First-principles data

crystal, symmetry, theory, remark, result
Sc-Ir-Ga compound ScIrGa₂, "Cmcm, #63", r2SCAN, -, "ħω_p (intraband, unscreened) 4.85 eV; smallest eigenvalue of the unscreened plasma frequency tensor 4.44 eV; lowest plasmon energy 16.29 eV; plasmonic figure of merit −ε′/ε″ at 633 nm 0.26; solar-weighted absorptance of an optically thick sample 42 %; T_vis of a 10 nm film 32 %"
Cs₂Mg₂InCl₇ (cesium magnesium indium chloride), "I4/mmm, #139", r2SCAN+rVV10, -, in-plane electron effective mass m*ab 0.68 m₀; conduction-band effective mass along c 1.4 m₀
Sc-Pt-Al compound Sc₆Pt₅Al, "P2/m, #10", r2SCAN, "metallic, and in good metals electrons carry most of the heat", K/μ 3.48; vl 4.26 km/s; sound velocity vT (shear mode) 1.94 km/s; average elastic wave velocity vm 2.19 km/s; characteristic Debye temperature Θ 249 K; minimal lattice thermal conductivity (k_min) 0.66 W/mK
Ti-Ru-Ir-Pt compound TiRuIrPt, "Pmmm, #47", r2SCAN, -, elastic stiffness constant C11 422 GPa; elastic stiffness constant C12 228 GPa; elastic stiffness constant C13 213 GPa; elastic stiffness constant C22 452 GPa; elastic stiffness constant C23 185 GPa; elastic stiffness constant C33 458 GPa
Ca-Zn-Ga-Sn compound Ca₂Zn₃Ga₄Sn, "P4̄m2, #115", r2SCAN, -, color coordinate L* 81; CIE 1976 a* coordinate 0.00; b* -4; C* value in CIELAB color space 4
Rh-Ir-Pt compound RhIr₂Pt₆, "Fmmm, #69", r2SCAN, -, m(Rh) 0.82 μB; m(Ir) 0.56 μB
Ba₂BiMgO₆ (barium bismuth magnesium oxide), "Fm3̄m, #225", r2SCAN, -, PDOS(EF) of barium 5d orbitals per eV per atom of Ba 0.038; PDOS(EF) of bismuth 6s orbitals per eV per atom of Bi 0.00; PDOS(EF) of bismuth 6p orbitals per eV per atom of Bi 0.015; PDOS(EF) of oxygen 2p orbitals per eV per atom of O 0.88
La₃CoSiS₇, "P6₃, #173", r2SCAN, -, electron occupation of the 5d subshell per lanthanum atom 1.7; electron occupation of the 4f subshell per lanthanum atom 0.2; La 4f-band center vs. VBM (occupied states) -2.86 eV; electron occupation of the 3d subshell per cobalt atom 7.8; Co 3d-band center vs. VBM (occupied states) -1.44 eV; electron occupation of the 3p subshell per silicon atom 2.1